Crystal	Space group	System	Functional	Remark	Result
β-Si3N4(0001) with 6.0 NH2 and 6.0 NH per nm²	-	band of the symmetric Si-N stretch of NH bonded to two Si (mixed with the symmetric Si-C stretch of CH3 bonded to Si; rock of CH3 bonded to Si; one mode per cell) at the reacting site after the step N-H* + SiMe2(NMe2)2 → N-SiMe2(NMe2)* + HNMe2, 1.5 nm² cell	PBEsol	such values missed their lab check in r2SCAN+rVV10; the product may have lower forms; less sure, as it couples to atoms that were held	vibrational frequency in the harmonic approximation 686 cm⁻¹
O<sub>2</sub>Ru	P4<sub>2</sub>/mnm	mode I cleavage on (110), rutile form, two oxygen-terminated surfaces, layer spacing at the cut 0.70 Å before cleavage	PBEsol on rescaled r2SCAN geometries	not checked against measurements; alternating moments, which are left out, would lower it	unrelaxed cleavage energy (total for both faces) 3.13 J/m2; σ<sub>max</sub> of the rigid traction–separation curve (estimated at the r²SCAN peak position) 30.9 GPa